According to HSE06, Na2ZnSnS4 (I-42m) (window: 150 450) has a position of the strongest Raman peak between 150 and 450 cm⁻¹ (HSE06) of 345 cm-1, a HSE06 Raman efficiency of the most intense line between 150 and 450 cm⁻¹ of 1957.5 10⁻⁹ per cm and steradian, a HSE06 differential Raman cross section per unit volume summed over all non-LO lines between 150 and 450 cm⁻¹ of 2964.0 10⁻⁹ per cm and steradian, a HSE06 peak area of the strongest Raman mode in the 150–450 cm⁻¹ region, normalized to the area of the entire spectrum of 59 % and an ω_max(Γ) in HSE06 without LO-TO splitting of 383 cm-1.